We ran MS-PBEl on orthorhombic Ba2AgMg (space group Amm2, orthorhombic) and found that its ΔHf is -0.14 eV/atom.
We ran MACE-MPA-0 (machine-learned potential) on trigonal SrLaZn2Si2 (space group P-3m1, trigonal) and found that its ΔHf is -0.54 eV/atom.
When Ge3Pb6C (space group R3m) is calculated with DFT-PBEsol, the ΔHf is 0.62 eV/atom.
When cubic TiCo4Ga (space group F-43m, cubic) is calculated with DFT-r2SCAN (remark: doubtful), the ΔHf is -0.18 eV/atom.
We ran MACE-MPA-0 (machine-learned potential) on La6Sn3O2 (space group I4/mmm) and found that its ΔHf is -1.59 eV/atom.
We ran DFT-HSE06 on monoclinic Pt2Si2S5O (space group Cm, monoclinic) (remark: doubtful: it includes the strain energy of another functional's geometry) and found that its ΔHf is -0.84 eV/atom.
When monoclinic Ti3V2CrN6 (space group C2/m, monoclinic) is calculated with SevenNet-0 (machine-learned potential), the ΔHf is -1.29 eV/atom.
When tetragonal ordered In0.4Ga0.4Al0.2N (space group I-4m2, tetragonal) is calculated with DFT (LDA) (remark: doubtful: it includes the strain energy of another functional's geometry), the ΔHf is -0.70 eV/atom.
When hexagonal BaAgGe (space group P-6m2, hexagonal) is calculated with PET-OMat-S (machine-learned potential), the ΔHf is -0.40 eV/atom.
When tetragonal SrZn2GaGe (space group I4mm, tetragonal) is calculated with PBEsol+D3(BJ), the ΔHf is -0.44 eV/atom.
We ran MACE-MPA-0 (machine-learned potential) on SnHfO3 (space group R3m) (started as R3c) and found that its ΔHf is -2.70 eV/atom.
When monoclinic ordered Mg0.25Cd0.25Hg0.25Zn0.25O (space group Cm, monoclinic) is calculated with DFT (LDA) (remark: doubtful: it includes the strain energy of another functional's geometry), the ΔHf is -1.56 eV/atom.
We ran DFT-PBEsol on orthorhombic TiTaCu2 (space group Pmmm, orthorhombic) and found that its ΔHf is 0.04 eV/atom.
We ran SevenNet-0 (machine-learned potential) on orthorhombic NaInSeTe (space group I2_12_12_1, orthorhombic) (remark: doubtful: it relaxed to a cell whose proportions differ from the given one's by over 8%) and found that its ΔHf is -0.72 eV/atom.
We ran DFT (LDA) on tetragonal AgIn3As2Se2 (space group P-4m2, tetragonal) and found that its ΔHf is -0.28 eV/atom.
We ran DFT-r2SCAN on tetragonal CuIn2SbSe2 (space group I-4m2, tetragonal) and found that its ΔHf is -0.40 eV/atom.
When rhombohedral KSbTe2 (space group R-3m, rhombohedral) is calculated with PBEsol+D3(BJ) (remark: doubtful: it includes the strain energy of another functional's geometry), the ΔHf is -0.47 eV/atom.
We ran DFT-PBEsol on MoNi2Ga (space group P4/mmm) and found that its ΔHf is -0.22 eV/atom.
When YCuAu4 (space group R3m) is calculated with r²SCAN-L (remark: doubtful: it includes the strain energy of another functional's geometry), the ΔHf is -0.43 eV/atom.
We ran WC on MgTiPtCu (space group F-43m) and found that its ΔHf is -0.52 eV/atom.
We ran rVV10 on trigonal Zr3Se5Te (space group P3m1, trigonal) and found that its ΔHf is -1.23 eV/atom.
When hexagonal ordered Mg0.5Zn1.5Pd (space group P6/mmm, hexagonal) is calculated with WC (remark: doubtful: it includes the strain energy of another functional's geometry), the ΔHf is -0.44 eV/atom.
When Mg2AgAu4 (space group I4/mmm) is calculated with PET-OMat-S (machine-learned potential), the ΔHf is -0.35 eV/atom.
When tetragonal Ta2W2Re (space group I4mm, tetragonal) is calculated with r²SCAN+SOC, the ΔHf is -0.22 eV/atom.